{"formula": "RaTe (radium telluride)", "sg": "No. 225", "xc": "DFT (r2SCAN)", "net magnetic moment μ [μB/atom]": 0.00}
{"formula": "MgMnSe2", "sg": "I-42d", "xc": "r2SCAN+rVV10", "net magnetic moment μ [μB/atom]": 0.00}